We ran transition-state theory on RPBE with PBEsol's prefactor on an isolated Ti adatom on Rh(110) (remark: the same calculation in r2SCAN+rVV10 missed its lab check on barriers; the adatom is metastable, as it's lower once it enters or rearranges the surface) and found that its k_hop,2 per path, second-easiest direction (T = 25 °C) is 2.4e-07 s⁻¹, its k_hop,2 per path, second-easiest direction (T = 100 °C) is 0.0014 s⁻¹, its k_hop,2 per path, second-easiest direction (T = 250 °C) is 27 s⁻¹ and its k_hop,2 per path, second-easiest direction (T = 400 °C) is 6400 s⁻¹.

We ran transition-state theory on HSE06//r2SCAN+rVV10 with r2SCAN+rVV10's prefactor on a single Pt adatom on bare wurtzite ZnO(10-10) (remark: the same calculation in r2SCAN+rVV10 missed its lab check on barriers; the adatom is metastable, as it's lower once it enters or rearranges the surface) and found that its k_hop,2 per path, second-easiest direction (T = 25 °C) is 1.1e-13 s⁻¹, its k_hop,2 per path, second-easiest direction (T = 100 °C) is 1.4e-08 s⁻¹, its k_hop,2 per path, second-easiest direction (T = 250 °C) is 0.0087 s⁻¹ and its k_hop,2 per path, second-easiest direction (T = 400 °C) is 14 s⁻¹.